When a sheet of WS2 (+1% biaxial strain in its plane) is calculated with GGA-PBE, the ionization energy is 5.7 eV.
We ran GGA-PBEsol on a 2D sheet of GaS and found that its ionization energy is 6.2 eV.
We ran GGA-PBEsol on a sheet of MoS2 (-1.6% uniaxial strain in its plane, at right angles to a shortest lattice vector) and found that its ionization energy is 5.9 eV.
We ran DFT-LDA on a 2D sheet of WMoO6 (remark: doubtful) and found that its ionization energy is 8.3 eV.
When a 2D sheet of BiInSeTe2 is calculated with GGA-PBEsol (remark: doubtful), the ionization energy is 5.1 eV.
We ran revPBE on a 2D sheet of Ga2TeSe (biaxially strained in plane by +2%) (remark: doubtful) and found that its ionization energy is 5.5 eV.
When a 2D sheet of Pb2SSe (uniaxially strained by +4% along a shortest lattice vector) is calculated with DFT-LDA (remark: doubtful), the ionization energy is 4.5 eV.
We ran HSE06@PBE on a 2D sheet of InS (cell parameters taken from InSe) and found that its ionization energy is 6.6 eV.